DFT results

Pb$_2$SSe (P4mm, no. 99), (110) slab, 15.3 Å slab by PBEsol → IP 4.4 eV
Sc$_4$InN$_5$ (I4/m, no. 87), (001) slab, 9.1 Å slab by PBE → IP 3.9 eV